amorphous In-Ga-Zn oxide (In:Ga:Zn = 2:1:2), Zn atom (with a share of the trapped electrons; neighbours O at 1.89, 1.89 and 1.93 Å; nearest metal Zn at 2.85 Å; 2.54 Å from the defect) at an O vacancy (charge 0; the missing O was bonded to 1 In and 3 Zn; nearest metals Zn at 1.5 Å, In at 1.9 Å, Zn at 2.3 Å, Zn at 2.5 Å and Zn at 3.7 Å) by r²SCAN ΔSCF (remark: not checked against measurements; a learned potential made the glass) => Zn 2p core-level binding energy shift relative to the Zn average in the defect-free film 0.51 eV
amorphous 1:3:6 indium-gallium-zinc oxide, Zn atom (with a share of the trapped electrons; neighbours O at 1.94, 1.95 and 2.01 Å; nearest metal In at 2.56 Å; 3.58 Å from the defect) at interstitial H (charge -1; as a hydroxyl; nearest metals Zn at 2.3 Å, Zn at 2.4 Å, Ga at 2.6 Å, Zn at 2.6 Å and In at 3.0 Å) by r²SCAN ΔSCF (remark: not checked against measurements; a learned potential made the glass; metals trap two of the electrons, and in HSE06 such forms are almost never as stable as charge +1; includes a lasting rearrangement of the glass; without the cell's charged background, about 0.2 eV higher per unit of positive charge) => Zn 2p core-level binding energy shift relative to the Zn average in the defect-free film -0.30 eV
amorphous InGaZnO4, Zn atom (neighbours O at 1.92, 1.95 and 2.16 Å; H at 1.58 Å; nearest metal Ga at 2.84 Å; 1.58 Å from the defect) at an O vacancy holding one H (charge -1; as H on metal; the missing O was bonded to 2 Ga and 1 Zn; nearest metals Ga at 1.5 Å, Ga at 1.5 Å, Zn at 2.0 Å, Zn at 3.8 Å and In at 3.8 Å) by r²SCAN ΔSCF (remark: not checked against measurements; a learned potential made the glass; metals trap two of the electrons, and in HSE06 such forms are almost never as stable as charge +1; without the cell's charged background, about 0.2 eV higher per unit of positive charge) => Zn 2p core-level binding energy shift relative to the Zn average in the defect-free film 0.10 eV
wurtzite gallium nitride (P6_3mc), zinc–arsenic defect pair (Zn_Ga–As_N), charge -1, atom: Zn with 3 N at 2.00 Å and 1 As at 2.26 Å, part of the defect by PBEsol ΔSCF on r²SCAN geometries (remark: such values missed their lab check, which had only other elements) => ΔE_B(Zn 2p) relative to Zn_Ga (q = -1) 0.19 eV
amorphous 2:1:3 indium-gallium-zinc oxide, Zn atom (neighbours O at 1.96, 2.04, 2.04 and 2.05 Å; nearest metal In at 3.07 Å; 2.5 Å from the defect) at interstitial H (charge +1; as a hydroxyl; nearest metals Zn at 2.5 Å, Zn at 2.5 Å, Zn at 2.6 Å, In at 2.7 Å and In at 3.2 Å) by r²SCAN ΔSCF (remark: not checked against measurements; a learned potential made the glass; includes a lasting rearrangement of the glass; without the cell's charged background, about 0.2 eV higher per unit of positive charge) => Zn 2p core-level binding energy shift relative to the Zn average in the defect-free film 0.57 eV
amorphous indium-zinc oxide (1:2 In:Zn), Zn atom (neighbours O at 1.90, 1.92 and 1.96 Å; nearest metal Zn at 2.91 Å; 2.24 Å from the defect) at an O vacancy (charge +2; the missing O was bonded to 2 In and 2 Zn; nearest metals In at 2.2 Å, Zn at 2.2 Å, In at 2.3 Å, Zn at 2.8 Å and Zn at 3.4 Å) by LAK ΔSCF on r²SCAN geometries (remark: not checked against measurements; a learned potential made the glass; without the cell's charged background, about 0.2 eV higher per unit of positive charge) => Zn 2p core-level binding energy shift relative to the Zn average in the defect-free film 0.79 eV
amorphous gallium-zinc oxide (1:1 Ga:Zn), Zn atom (neighbours O at 1.91, 1.92, 1.99 and 2.13 Å; nearest metal Zn at 2.77 Å; 3.87 Å from the defect) at an O vacancy (charge +2; the missing O was bonded to 3 Ga; nearest metals Ga at 1.8 Å, Ga at 2.2 Å, Ga at 2.5 Å, Zn at 2.9 Å and Zn at 3.8 Å) by LAK ΔSCF on r²SCAN geometries (remark: not checked against measurements; a learned potential made the glass; includes a lasting rearrangement of the glass; without the cell's charged background, about 0.2 eV higher per unit of positive charge) => Zn 2p core-level binding energy shift relative to the Zn average in the defect-free film 0.30 eV
amorphous Ga-Zn oxide (Ga:Zn = 1:5), Zn atom (neighbours O at 1.86, 1.93, 1.97 and 2.11 Å; nearest metal Zn at 2.58 Å; 2.84 Å from the defect) at interstitial H (charge +1; as a hydroxyl; nearest metals Zn at 2.4 Å, Ga at 2.5 Å, Zn at 2.6 Å, Zn at 2.6 Å and Zn at 2.8 Å) by r²SCAN ΔSCF (remark: not checked against measurements; a learned potential made the glass; includes a lasting rearrangement of the glass; without the cell's charged background, about 0.2 eV higher per unit of positive charge) => Zn 2p core-level binding energy shift relative to the Zn average in the defect-free film -0.06 eV